Q: What does PBE give for Cu with 0.15% Zr, 200 nm grains and Σ5(310) boundaries?
A: The QGB (host metal, covered boundary) is 1.36 eV and the segregation energy E_seg is -1.80 eV.